Calculated properties

| crystal | symmetry | system | functional | remark | result |
|---|---|---|---|---|---|
| fluorine substituting for sulfur in a free-standing black-phosphorus-like puckered SnS monolayer | - | - | r2SCAN+rVV10 with spin–orbit coupling | one charge is never the lowest in HSE06 (negative U); such values missed their lab check | ε(+/0) − E_v 1.34 eV; E_c − ε(+/0) 0.45 eV; defect level ε(+1/0) with respect to the vacuum level -3.62 eV; ε(0/-) − E_v 1.25 eV; E_c − ε(0/-) 0.54 eV; defect level ε(0/-1) with respect to the vacuum level -3.71 eV |
| HfZrO4 | Cmmm | Gd on Zr's site | hybrid DFT (HSE06) | the host's gap may be too narrow; not checked against measurements; 4f levels left out | ε(+/-) − E_v 0.44 eV |
| AlGa7As8 | F-43m | W_Ga center, alloy with ordered site occupancy, 4a crystallographic site with 4 adjacent arsenic atoms, 2.46 Å away on average | hybrid DFT (HSE06) | spin-orbit coupling matters here, and is left out; less sure for a partly filled d or f shell; a charge may not be stable | ε(0/-) − E_v 1.43 eV; E_c − ε(0/-) 0.05 eV |
| AlN | - | As_Al center, total magnetic moment 0 μB for q = +2 and 1 μB for q = +1 | HISS | one charge is never the lowest (negative U); this method missed its lab check | ε(2+/+) − E_v 4.27 eV; E_c − ε(2+/+) 2.35 eV |